DFT results

Task: estimate the MACE-MPA-0 (machine-learned potential) result for a neutral B vacancy (3-fold site) in TiCo2B4 in Immm (35-atom cell, from the pure elements).
Answer: formation energy E_f 1.9 eV

Task: estimate the r2SCAN meta-GGA result for neutral Ta on the Hf site in tetragonal Hf2TaAu in P4/mmm (32-atom cell, from the pure elements).
Answer: formation energy E_f 0.6 eV

Q: What does revTPSS give for the neutral As vacancy in orthorhombic In2Al2P3As in Cmm2 (32-atom cell, from the pure elements) (remark: doubtful: it includes the strain energy of another functional's geometry)?
A: The formation energy E_f is 3.1 eV.

Task: estimate the r2SCAN meta-GGA result for the neutral As vacancy (next to 4 Ga) in trigonal Ga5Al3N6As2 in P3m1 (48-atom cell, from the pure elements).
Answer: formation energy E_f -2.2 eV

Task: estimate the DFT (PBEsol) result for a neutral Cd vacancy in CdAs2 in Pna21 (24-atom cell, Cd-rich).
Answer: formation energy E_f 2.1 eV

Task: estimate the r²SCAN+D3(BJ) result for the neutral Sn vacancy in trigonal HfSnS2Te2 in P-3m1 (24-atom cell, from the pure elements).
Answer: formation energy E_f 3.8 eV

Q: What does HSE06 hybrid DFT give for neutral Al on the Hf site in trigonal HfAuAl in P31m (27-atom cell, from the pure elements) (remark: doubtful: it includes the strain energy of another functional's geometry)?
A: The formation energy E_f is 1.0 eV.

Q: What does HSE06 hybrid DFT give for a neutral Sr vacancy in BaSrAu4 in P6/mmm (24-atom cell, from the pure elements) (remark: doubtful: it includes the strain energy of another functional's geometry)?
A: The formation energy E_f is 3.2 eV.

Task: estimate the rVV10 result for the neutral Ti vacancy in tetragonal TiTe in P4/nmm (32-atom cell, Te-rich).
Answer: formation energy E_f -0.4 eV

Task: estimate the MACE-MPA-0 (machine-learned potential) result for the neutral Mg vacancy in tetragonal MgRuCo2C in P4/mmm (30-atom cell, from the pure elements).
Answer: formation energy E_f 2.6 eV

Task: estimate the r²SCAN+SOC result for the neutral Hf vacancy (site 2 of 2) in hexagonal Hf3ZrNb2N6 in P-6m2 (48-atom cell, from the pure elements).
Answer: formation energy E_f 3.3 eV

Q: What does DFT (PBEsol) give for the neutral In vacancy in trigonal YSc3In2N6 in P-3m1 (36-atom cell, from the pure elements)?
A: The formation energy E_f is 5.3 eV.

Task: estimate the r2SCAN meta-GGA result for a neutral S vacancy (site 3 of 3) in Pb7S5Se2 in R-3m (42-atom cell, from the pure elements).
Answer: formation energy E_f 2.5 eV

Q: What does DFT-LDA give for the neutral Ag vacancy in tetragonal AgCu2 in I4/mmm (27-atom cell, Cu-rich) (remark: doubtful: it includes the strain energy of another functional's geometry)?
A: The formation energy E_f is 2.0 eV.

Task: estimate the optB88-vdW result for the neutral Al vacancy (next to 8 Al, 2 Mo and 2 W) in orthorhombic TiWMoAl9 in Fmm2 (36-atom cell, from the pure elements) (remark: doubtful: it includes the strain energy of another functional's geometry).
Answer: formation energy E_f 0.8 eV

Q: What does MACE-MPA-0 (machine-learned potential) give for the neutral Pd vacancy in tetragonal PdZn3 in I4/mmm (36-atom cell, Zn-rich)?
A: The formation energy E_f is 0.4 eV.

Q: What does DFT (PBEsol) give for a neutral Ge vacancy (8-fold site) in SrMg4Ge3 in P4/mmm (32-atom cell, from the pure elements)?
A: The formation energy E_f is 2.0 eV.

Q: What does r²SCAN+SOC give for a neutral La interstitial in Mg4La2NiAu in Amm2 (32-atom cell, from the pure elements)?
A: The formation energy E_f is 2.5 eV.

Task: estimate the TM result for a neutral Au-on-Pt antisite in Mg4Pt2PdAu in R-3m (32-atom cell, from the pure elements) (remark: doubtful: it includes the strain energy of another functional's geometry).
Answer: formation energy E_f 0.5 eV

Task: estimate the r²SCAN+D3(BJ) result for a neutral P-on-Ga antisite (site 4 of 6) in InGa6P3As4 in R3m (42-atom cell, from the pure elements) (remark: doubtful: it includes the strain energy of another functional's geometry).
Answer: formation energy E_f 2.9 eV

Q: What does DFT-LDA give for the neutral As vacancy (site 1 of 7) in monoclinic In4Ga2AlAs7 in Cm (42-atom cell, from the pure elements) (remark: doubtful: it includes the strain energy of another functional's geometry)?
A: The formation energy E_f is 2.6 eV.

Q: What does r²SCAN+SOC give for the neutral Hf vacancy in orthorhombic Hf2ZrTiN2 in Amm2 (24-atom cell, from the pure elements) (remark: doubtful: it includes the strain energy of another functional's geometry)?
A: The formation energy E_f is 3.8 eV.

Task: estimate the SOGGA result for neutral S on the Se site (next to 3 Cd and 1 Zn) in triclinic Cd3Zn5S5Se3 in P1 (32-atom cell, from the pure elements) (remark: doubtful: it includes the strain energy of another functional's geometry).
Answer: formation energy E_f -0.2 eV

Task: estimate the rev-vdW-DF2 result for the neutral Al vacancy (10-fold site) in orthorhombic Y3Co2Al9 in Immm (28-atom cell, from the pure elements) (remark: doubtful: it includes the strain energy of another functional's geometry).
Answer: formation energy E_f 1.8 eV